[HSE06] VBiTe (Pmn2_1) (remark: not the ground state): energy of formation = -0.42 eV/atom
[HSE06] Fr2KYBr6 (Fm-3m) (remark: doubtful: it includes the strain energy of another functional's geometry): energy of formation = -2.07 eV/atom
[TPSS] K3In2Br5 (I4/mmm) (remark: doubtful: it includes the strain energy of another functional's geometry): energy of formation = -1.38 eV/atom
[rVV10] BaGe2Br6 (C2/m): energy of formation = -1.37 eV/atom
[MS-B86bl] Ag3SO4F (P-43m): energy of formation = -0.72 eV/atom
[HSE06+D3(BJ)] VWS3Se (P3m1): energy of formation = -1.00 eV/atom
[SCAN] La2ScAg (P4mm): energy of formation = -0.13 eV/atom
[PBEsol] Ca5Sb2OTe (P4/mmm): energy of formation = -1.66 eV/atom
[PBEsol+D3(BJ)] Ag3In2GaO6 (C2/m) (remark: doubtful: it includes the strain energy of another functional's geometry): energy of formation = -1.16 eV/atom
[MACE-MPA-0 (machine-learned potential)] ordered Mg0.25Cd0.75Se0.25Te0.25S0.5 (Amm2): energy of formation = -0.73 eV/atom
[HSE06] BaPb2S3 (P-3m1) (remark: doubtful: it includes the strain energy of another functional's geometry): energy of formation = -1.12 eV/atom
[MS-B86bl] SrPb3Ga4O10 (P1) (remark: doubtful: it includes the strain energy of another functional's geometry): energy of formation = -1.50 eV/atom
[HSE06] SnMoS2Se2 (P-6m2) (remark: doubtful: it includes the strain energy of another functional's geometry): energy of formation = -0.37 eV/atom
[LDA] In3Ga2Al2P7 (I-4m2) (remark: doubtful: it includes the strain energy of another functional's geometry): energy of formation = -0.36 eV/atom
[SOGGA] MoRuRhPt (Pmmm): energy of formation = -0.19 eV/atom
[TM] Zr2Ta2Pt (I4/mmm) (remark: doubtful: it includes the strain energy of another functional's geometry): energy of formation = -0.39 eV/atom